Computed values

| Crystal | Space group | Case | expt. | Functional | Remark | Result |
|---|---|---|---|---|---|---|
| Ge2Sn5Si | R3m | - | - | PBEsol | - | calculated band gap 0.00 eV |
| ordered In0.5Ga0.5Bi | - | film with its surfaces parallel to the (001) planes, approx. thickness 15 Å, Sb instead of the outermost Bi | - | PBE | - | mean distance to the nearest neighbour 3.002 Å; height between the outermost atoms 13.22 Å; distance from a replaced site to the nearest atom of the rest of the film 2.917 Å |
| rock-salt ScN | Fm-3m | (001) surface, 6.7 Å film | - | PET-OMAD-S (machine-learned potential) | - | surface energy 1.37 J/m2 |
| In3P2As | I-4m2, no. 119 | - | - | HSE06@PBE | - | calculated band gap 0.97 eV |
| ordered TiGe0.5Si1.5 | C2, no. 5 | - | - | PBE | - | lattice constant a 4.871 Å; lattice constant b 8.370 Å; lattice constant c 4.951 Å |
| CuAgMg2As2 | P-4m2, no. 115 | germanium at the arsenic position (Ge_As), on 1 of 8 sublattice sites | - | PBE | - | substitution energy 0.57 eV |
| ZnPd2Ti | P4/mmm, no. 123 | - | - | PBE | - | density of states within about 0.2 eV of the Fermi level 0.916 states/eV per atom; mean Fermi velocity 2.714 10⁵ m/s |
| Cd3HgSeTe3 | R3m | P substituting for Se, 1 in 4 | - | PET-OMAD-S (machine-learned potential) | - | substitution energy 1.27 eV |
| Mo6SbS8 | R-3, no. 148 | chlorine at the sulfur position (Cl_S) (next to 4 Mo), dopant: Cl, 12.5% | - | PBE | doubtful: the average over energy may be far from the value at the Fermi level itself, and can even change the other way | density of states within about 0.4 eV of the Fermi level 0.214 states/eV per atom |
| GaAs (110) surface | - | 4.1 Å thick film | ionisation energy = 5.56 eV (single crystal, (110) face, cleaved surface, photoelectric yield) | HSE06@PBE | - | ionization energy 5.63 eV |
| ordered PtS0.5Se0.5Te | P3m1, no. 156 | 2D form, 3-layer slab | - | LDA | - | density of states within about 0.2 eV of the Fermi level 0.320 states/eV per atom |
| HCdOCl (11-20) surface | P63mc, no. 186 | 7.3 Å thick film | - | HSE06@PBE | - | calculated band gap 4.61 eV |